DFT results

Li4SrCaSi2O8 (space group Pbcm)
functional: r2SCAN meta-GGA
remark: without LO-TO splitting
ω_max(Γ): 976 cm^-1

Mg(NO3)2·2H2O (space group P21/c), electrons
functional: r²SCAN+SOC
maximum PF/τ at 300 K: 8.5 ×10¹⁰ W/(m K² s)
maximum PF/τ at 600 K: 13 ×10¹⁰ W/(m K² s)
maximum PF/τ at 900 K: 13 ×10¹⁰ W/(m K² s)

AlWO4 (space group C2/m), at 300 K
functional: r²SCAN+U
cutoff frequency for 50% of the phonon heat transport: 98 cm^-1
cutoff frequency for 90% of the phonon heat transport: 294 cm^-1

Sr2CuO2F2 (space group I4/mmm)
functional: r2SCAN meta-GGA
average on-site IFC (Sr): 135 N/m
average on-site IFC (Cu): 181 N/m
average on-site IFC (O): 118 N/m
average on-site IFC (F): 82 N/m

NbVO5 (space group P4/nmm), electrons
functional: r²SCAN+SOC
Seebeck coefficient at 600 K and a carrier concentration of 1e+18 cm⁻³: -667 uV/K
Seebeck coefficient at 600 K and a carrier concentration of 1e+19 cm⁻³: -469 uV/K
Seebeck coefficient at 600 K and a carrier concentration of 1e+20 cm⁻³: -272 uV/K
Seebeck coefficient at 600 K and a carrier concentration of 1e+21 cm⁻³: -90 uV/K

HfZr5 (space group P6/mmm)
functional: r2SCAN meta-GGA
ρ(300 K): 38.0 micro-ohm cm

BaCu2Ga (space group R-3m)
functional: r2SCAN meta-GGA
plasma frequency along the a axis: 6.2 eV
Drude plasma energy ħω_p in the c direction: 2.2 eV

ZrGe2O6 (space group C2/c)
functional: r2SCAN meta-GGA
dNN(Ge–O): 1.73 angstrom
dNN(Zr–O): 1.97 angstrom

Cu2BeSiSe4 (space group I-42m)
functional: r2SCAN meta-GGA
Fröhlich α (holes): 0.336
stabilisation energy of the hole polaron: 16 meV
m* (hole polaron): 0.64 mₑ
⟨ħω_LO⟩: 48 meV

BaAg2GeSe4 (space group I222)
functional: r²SCAN+rVV10 and r²SCAN
⟨ħω_LO⟩: 16 meV

sodium hydride (space group Fm-3m)
functional: r2SCAN meta-GGA
root-mean-square displacement of Na along one axis at 0 K: 0.071 angstrom
root-mean-square displacement of H along one axis at 0 K: 0.155 angstrom

BaLaCuTe3 (space group Cmcm)
functional: r²SCAN and r²SCAN+rVV10
high-frequency dielectric constant: 7.79
ionic dielectric constant ε_ion: 7.12
refractive index (RI): 2.79
birefringence magnitude: 0.177
sub-gap reflectivity R: 0.223
electronic polarizability: 32.9 Å³ per formula unit